Calculated properties

rVV10 run on MoSe10Ta4 [Cm], neutral Vac_Ta (site 1 of 4), pure-element reservoirs, 45-atom supercell (remark: doubtful: it relaxed to a cell whose proportions differ from the given one's by over 8%) finished: energy of formation = 3.70 eV
DFT (r2SCAN) run on AgNaSe4Y2 [P2/m], neutral Vac_Y (site 1 of 2), pure-element reservoirs, 32-atom supercell finished: energy of formation = 7.43 eV
WC run on CrCuS2 [R3m], neutral Cr_i, pure-element reservoirs, 28-atom supercell (remark: doubtful: it includes the strain energy of another functional's geometry) finished: energy of formation = 1.50 eV
WC run on OSiY [R-3m], neutral N_i, pure-element reservoirs, 24-atom supercell (remark: doubtful: it includes the strain energy of another functional's geometry) finished: energy of formation = 0.59 eV
r²SCAN+SOC run on NbW2S3Se3 [P3m1], neutral Se vacancy (site 1 of 3), 36-atom cell, from the pure elements (remark: doubtful: it includes the strain energy of another functional's geometry) finished: energy of formation = 1.90 eV
hybrid DFT (HSE06) run on AlC2SbZr4 [P-6m2], neutral Al_Sb, pure-element reservoirs, 32-atom supercell (remark: doubtful: it includes the strain energy of another functional's geometry) finished: energy of formation = 0.16 eV
DFT (LDA) run on FeP4Ru [P2/m], neutral Vac_Fe, pure-element reservoirs, 24-atom supercell (remark: doubtful: it includes the strain energy of another functional's geometry) finished: energy of formation = 4.15 eV
r²SCAN+D3(BJ) run on Al2AsP [Pca21], neutral Vac_Al (next to 3 As and 1 P), pure-element reservoirs, 32-atom supercell (remark: doubtful: it includes the strain energy of another functional's geometry) finished: energy of formation = 3.67 eV
optPBE-vdW run on InLa3O3 [C2/m], neutral O_i, pure-element reservoirs, 28-atom supercell (remark: doubtful: it includes the strain energy of another functional's geometry) finished: energy of formation = -4.48 eV
rev-vdW-DF2 run on PdRh2Ti [P4/mmm], neutral Vac_Ti, pure-element reservoirs, 32-atom supercell (remark: doubtful: it includes the strain energy of another functional's geometry) finished: energy of formation = 4.45 eV
r²SCAN+SOC run on Au2Ba3P4Zn2 [P-3m1], neutral Vac_Ba (next to 6 Au and 6 P), pure-element reservoirs, 33-atom supercell (remark: doubtful: it includes the strain energy of another functional's geometry) finished: energy of formation = 3.59 eV
optPBE-vdW run on Ga3Al5As8 [Cm], neutral As-on-Ga antisite (site 2 of 2), 64-atom cell, from the pure elements (remark: doubtful: it includes the strain energy of another functional's geometry) finished: energy of formation = 2.08 eV
rev-vdW-DF2 run on Hf2ZrTiSe8 [P3m1], neutral Se vacancy (site 1 of 8), 36-atom cell, from the pure elements finished: energy of formation = 3.74 eV
DFT (r2SCAN) run on CdMg2O5Zn2 [R-3m], neutral H_i, pure-element reservoirs, 40-atom supercell finished: energy of formation = 2.36 eV
DFT (r2SCAN) run on Al5HfIr [P4/mmm], neutral Hf_Ir, pure-element reservoirs, 56-atom supercell finished: energy of formation = 5.26 eV
MACE-MPA-0+D3(BJ) (machine-learned potential) run on Al6BP7 [R3m], neutral Al vacancy (site 5 of 6), 56-atom cell, from the pure elements finished: energy of formation = 3.28 eV
DFT-PBEsol run on CsBiSTe [R3m], neutral Te vacancy, 28-atom cell, from the pure elements finished: energy of formation = 1.78 eV
r²SCAN+D4 run on As2La6P3S [C2/m], neutral Vac_As, pure-element reservoirs, 36-atom supercell finished: energy of formation = 4.03 eV
rev-vdW-DF2 run on SnPt2SSe5 [P3m1], neutral S vacancy, 36-atom cell, from the pure elements (remark: doubtful: it includes the strain energy of another functional's geometry) finished: energy of formation = 2.21 eV
BEEF-vdW run on In8Te3Se3S2 [Pm], neutral S-on-Se antisite (site 3 of 3), 32-atom cell, from the pure elements (remark: doubtful: it includes the strain energy of another functional's geometry) finished: energy of formation = -0.18 eV
DFT (r2SCAN) run on L12 MnPd3 [Pm-3m], neutral Pd-on-Mn antisite, 32-atom cell, Mn-rich finished: energy of formation = 1.82 eV
r²SCAN+SOC run on NbMoPt2Al4 [Pmm2], neutral Pt vacancy (next to 6 Al, 4 Nb and 2 Pt), 32-atom cell, from the pure elements (remark: doubtful: it includes the strain energy of another functional's geometry) finished: energy of formation = 1.00 eV
DFT-PBEsol run on Cs2S2Se [Cmc21], neutral Vac_Cs (site 1 of 2), pure-element reservoirs, 40-atom supercell finished: energy of formation = 2.71 eV
DFT (r2SCAN) run on BaFeO6Os [P312], neutral Ar_i, pure-element reservoirs, 27-atom supercell (remark: doubtful: the reference from which the result counts may be unsound) finished: energy of formation = 1.85 eV
hybrid DFT (HSE06) run on Al6CuTi [P4/mmm], neutral B_i, pure-element reservoirs, 32-atom supercell (remark: doubtful: it includes the strain energy of another functional's geometry) finished: energy of formation = 0.77 eV
MACE-MPA-0 (machine-learned potential) run on Ge15Si [Cm], neutral Si_Ge (site 14 of 15), 64-atom cell, Ge-rich growth conditions finished: energy of formation = 0.01 eV
MACE-MPA-0 (machine-learned potential) run on BeGeHgSe4 [I-4], neutral Vac_Ge, pure-element reservoirs, 35-atom supercell finished: energy of formation = 3.18 eV
DFT (r2SCAN) run on Cu2STe2Zr [P-1], neutral Zr_Cu (next to 1 Cu, 2 S, 2 Te and 2 Zr), pure-element reservoirs, 24-atom supercell finished: energy of formation = -0.18 eV
DFT (r2SCAN) run on HgSe4SiTl2 [I-42m], neutral Vac_Si, pure-element reservoirs, 32-atom supercell finished: energy of formation = 3.59 eV
DFT (r2SCAN) run on HfO8TiW2 [Imm2], neutral Hf_W (site 1 of 2), pure-element reservoirs, 36-atom supercell (remark: doubtful) finished: energy of formation = -5.46 eV
DFT (r2SCAN) run on AsGa2P [Pmc21], neutral Vac_Ga (site 3 of 4), pure-element reservoirs, 32-atom supercell finished: energy of formation = 3.82 eV
hybrid DFT (HSE06) run on MgRhRuZr [P4mm], neutral Zr_Rh, pure-element reservoirs, 32-atom supercell (remark: doubtful: it includes the strain energy of another functional's geometry) finished: energy of formation = 2.32 eV